DFT results

Compound  Symmetry  Theory  Remark  Result
YbCaAsCl  No. 160  r2SCAN+rVV10  -  first-neighbor distance r(Yb–As) 2.83 Å; first-neighbor distance r(Ca–As) 2.86 Å; first-neighbor distance r(Yb–Cl) 3.00 Å
AlZn$_{2}$Pt$_{8}$  No. 12  r2SCAN  -  density of states at the Fermi energy including spin-orbit interaction 0.71 per eV per atom; cohesive energy E$_{c}$ including the spin-orbit interaction 4.77 eV/atom
AuAg$_{8}$F$_{6}$  No. 147  r2SCAN  -  volume-normalized absorption cross section of a small nanosphere in water (400–700 nm) 16 μm²/μm³; volume-normalized absorption cross section of a small nanosphere in water (700–1350 nm) 19 μm²/μm³
InAgTi$_{4}$  No. 65  r2SCAN  -  intensity reflection coefficient at 450 nm 53 %; intensity reflection coefficient at 550 nm 59 %; intensity reflection coefficient at 633 nm 58 %; intensity reflection coefficient at 650 nm 58 %
Al$_{3}$V$_{4}$Ta  No. 47  r2SCAN  -  density of states at the Fermi energy including spin-orbit interaction 0.52 per eV per atom; cohesive energy E$_{c}$ including the spin-orbit interaction 4.82 eV/atom
YCrO3  C2/c  HSE06  -  calculated minimum direct band gap 4.45 eV
Zr2RhIrGe2  Pmc21  r2SCAN  -  mean Bader charge on zirconium atoms 1.64 e; mean Bader charge on rhodium atoms -0.96 e; mean Bader charge on iridium atoms -1.39 e; mean Bader charge on germanium atoms -0.47 e
InHoSrCl$_{6}$  No. 163  r2SCAN+rVV10  -  in-plane (ab) hole effective mass 1.1 m_e; effective mass of holes in the c direction 0.98 m_e
Cs2PaI6  Fm-3m  r2SCAN+rVV10  -  volume per atom 46 Å³/atom
La5Te4S  I4/mmm  r2SCAN+rVV10  -  unscreened Drude plasma energy 3.77 eV; minimum Drude plasma frequency over polarization directions 2.42 eV; first (lowest) plasmon energy 10.97 eV; solar absorptance α$_{s}$ (opaque) 53 %; T$_{vis}$ of a 10 nm film 71 %; spectral extent of optical hyperbolicity 0.00 eV
GaMo$_{2}$Nb$_{6}$  No. 164  r2SCAN  -  volume per atom 17 Å³/atom
Zr$_{5}$HfP$_{6}$  No. 12  r2SCAN  metallic, and in good metals electrons carry most of the heat  Pugh ratio (K/G) 1.70; speed of longitudinal sound waves 6.44 km/s; transverse speed of sound 3.70 km/s; average sound velocity 4.11 km/s; Debye temperature θ$_{D}$ 463 K; minimum phonon thermal conductivity 1.1 W/m·K